Calculated properties

Crystal & Case & Functional & Remark & Free-to-bound emission linewidth at room temperature (hole capture in charge state +5) [eV] \\
\hline
anosovite-type tantalum(V) nitride & point defect B_N, 4c Wyckoff site, 4 Ta neighbors, mean distance 2.14 Å & hybrid DFT (HSE06) & an unsure finite-size correction & 0.53 \\